BaLaCuS3 [P21/m] / HSE06 hybrid DFT / mean nearest-neighbor distance dNN(S): 2.544 Å
Li3AgH4S4 [P2] / HSE06 hybrid DFT / mean nearest-neighbor distance dNN(S): 1.343 Å